Calculated properties

r²SCAN+rVV10 run on rhombohedral KCmTe2 [R-3m] finished: largest sphere-integrated spin magnetic moment = 6.85 μB
r²SCAN run on orthorhombic YCoH4 [Cmcm] finished: largest sphere-integrated spin magnetic moment = 1.22 μB
r²SCAN+U+rVV10 run on trigonal CeFeI6 [P-31m] finished: largest sphere-integrated spin magnetic moment = 3.65 μB
r²SCAN run on orthorhombic Y3Co2Al3 [Pnma] finished: largest sphere-integrated spin magnetic moment = 1.11 μB, altermagnetic stabilisation energy, min E_other − min EAM = -21 meV per magnetic atom
r²SCAN run on monoclinic YMnZn11 [C2/m] finished: largest sphere-integrated spin magnetic moment = 3.61 μB
r²SCAN run on tetragonal CaMn4Ge6 [I-42m] finished: largest sphere-integrated spin magnetic moment = 2.98 μB, altermagnetic stabilisation energy, min E_other − min EAM = -70 meV per magnetic atom
r²SCAN run on monoclinic AgNb2O6 [P2_1/c] finished: largest sphere-integrated spin magnetic moment = 0.41 μB, altermagnetic stabilisation energy, min E_other − min EAM = -32 meV per magnetic atom
r²SCAN run on orthorhombic RbLiNp2S4 [Cmcm] finished: largest sphere-integrated spin magnetic moment = 3.66 μB, average spin splitting within 1 eV below the valence band maximum = 0.001 eV, mean spin-splitting energy over the first 1 eV of the unoccupied bands = 0.003 eV, altermagnetic stabilisation energy, min E_other − min EAM = -1.9 meV per magnetic atom
r²SCAN+U run on MnP3O9 [P-1] finished: largest sphere-integrated spin magnetic moment = 3.30 μB
r²SCAN run on monoclinic CuS3O9 [Cc] finished: largest sphere-integrated spin magnetic moment = 0.72 μB, altermagnetic stabilisation energy, min E_other − min EAM = -1.3 meV per magnetic atom
r²SCAN run on orthorhombic MnScAlS4 [Imma] finished: largest sphere-integrated spin magnetic moment = 4.32 μB, altermagnetic stabilisation energy, min E_other − min EAM = -11 meV per magnetic atom
r²SCAN+U run on monoclinic La2NiGeO6 [P2_1/c] finished: largest sphere-integrated spin magnetic moment = 1.70 μB, altermagnetic stabilisation energy, min E_other − min EAM = -1.2 meV per magnetic atom